formula  system  theory  remark  result
amorphous In-Ga-Zn-O (In:Ga:Zn = 2:3:1)  Ga atom (with a share of the trapped electrons; neighbours O at 1.88, 1.90 and 1.95 Å; nearest metal In at 2.63 Å; 1.7 Å from the defect) at an O vacancy (charge 0; the missing O was bonded to 1 In, 2 Ga and 1 Zn; nearest metals In at 1.6 Å, Ga at 1.7 Å, Ga at 2.3 Å, Zn at 2.8 Å and Ga at 3.4 Å)  DFT (r2SCAN)  not checked against measurements; a learned potential made the glass; with the core hole its sign may differ  initial-state contribution to the Ga 1s binding energy shift from the average over Ga atoms in the defect-free film -0.10 eV; initial-state chemical shift of the Ga 1s XPS binding energy from the same atom's defect-free value -0.01 eV
amorphous In-Ga-Zn oxide (In:Ga:Zn = 5:1:3)  In atom (bonded to 5 O; 3.77 Å from the defect) at an O vacancy holding one H (charge -1; as H on metal; the missing O was bonded to 1 In, 1 Ga and 1 Zn; nearest metals Zn at 1.5 Å, In at 2.1 Å, Ga at 2.5 Å, Zn at 3.3 Å and Zn at 3.4 Å)  HSE06 on r2SCAN geometries  such values missed their lab check, which had only other elements; a learned potential made the glass; it may ionize in a larger cell; metals trap two of the electrons, and in HSE06 such forms are almost never as stable as charge +1; the sign means little, as η is near 1  ¹¹⁵In quadrupole coupling C_Q (eQV_zz/h) 353 MHz
gas-phase ion-pair formation e⁻ + Pt(MeCp)Me2(NH2) → Pt(MeCp)Me2⁺ + NH2⁻ + e⁻  -  ωB97M-V//ωB97X-D3(BJ)  not checked against measurements  0 K thermochemical threshold energy 8.15 eV
Tb-doped m-HfO2 (P21/c), 6.25 cat% Tb, with 1.56% compensating O vacancies  stress-free, one quasi-random Hf30Tb2O63 cell  DFT (LDA)  not checked against measurements; 4f levels left out  computed bandgap energy (counting any defect levels) 3.76 eV
In adatom on Al(110)  -  transition-state theory on RPBE with r2SCAN+rVV10's prefactor  the same calculation in r2SCAN+rVV10 missed its lab check on barriers  hopping rate per path in the easiest direction at 25 °C 3.2e+06 s⁻¹; hopping rate per path in the easiest direction at 100 °C 4.5e+07 s⁻¹; hopping rate per path in the easiest direction at 250 °C 9.5e+08 s⁻¹; hopping rate per path in the easiest direction at 400 °C 5.1e+09 s⁻¹
Co(CO)4* on Al/Co-terminated CoAl(110) precovered with 4.4 CH3/nm²  0.91 nm² cell  optB88-vdW//rev-vdW-DF2  the same calculation in rev-vdW-DF2 missed its lab check on clean surfaces; the layer rearranges into a higher form than its reference, and a lower one may exist; a pose with a barely broken bond is lower; an adsorbed state may be short-lived; it may split as it lands  adsorption energy ΔE_ads (exothermic negative) -3.33 eV; E_ads − E_ads(clean surface), positive if weaker 0.45 eV
the reactant complex of the gas-phase ligand exchange Hf(C2H5)2F2 + Zn(C2H5)2 → Hf(C2H5)3F + Zn(C2H5)F  singlet  ωB97X-D3(BJ)  -  Zn–F separation for the bond created by the reaction 2.43 Å; Mayer bond order for the zinc–fluorine bond established in the course of the reaction 0.11
CoSi2 thermal ALD with alternating Co(CH2CHCH2)(CO)3 and SiH3N(CH3)2 pulses, Co(CH2CHCH2)(CO)3 first, on CoSi2(110) with mixed Co–Si termination  doses: 10 Pa for 2 s then 100 Pa for 10 s, with 5 s purges  a mean-field microkinetic model on RPBE//rev-vdW-DF2 (worse than guessing on published processes)  this model missed its lab check; the model has no sink for the precursor's carbon, so any that stays limits growth; no growth of CoSi2, with solid C favoured; that may be false, as this functional puts deposition too far uphill  net growth per cycle (GPC) of Co at 300 °C 0.00 atoms/nm²; net growth per cycle (GPC) of Si at 300 °C 0.0066 atoms/nm²; net growth per cycle (GPC) of Co at 400 °C 0.00 atoms/nm²; net growth per cycle (GPC) of Si at 400 °C 0.0089 atoms/nm²